When MnBaSbF (space group No. 129) is calculated with r2SCAN+rVV10, the Ba RMS displacement per axis at 298 K is 0.098 Å, the Mn RMS displacement per axis at 298 K is 0.103 Å, the Sb RMS displacement per axis at 298 K is 0.096 Å and the F RMS displacement per axis at 298 K is 0.112 Å.
We ran r²SCAN on Cu4ZnFeGe2S8 (space group Amm2) and found that its Cu RMS displacement per axis at 298 K is 0.117 Å, its Zn RMS displacement per axis at 298 K is 0.105 Å, its Fe RMS displacement per axis at 298 K is 0.098 Å, its Ge RMS displacement per axis at 298 K is 0.085 Å and its S RMS displacement per axis at 298 K is 0.091 Å.